We ran hybrid DFT (HSE06) on TiCu3Ga4 [P4/mmm] (remark: without LO-TO splitting) and found that its maximum zone-center phonon frequency (no LO-TO splitting) is 269 cm-1.
When Li2GaScO4 [I-4] is calculated with DFT-PBEsol (remark: without LO-TO splitting), the maximum zone-center phonon frequency (no LO-TO splitting) is 669 cm-1.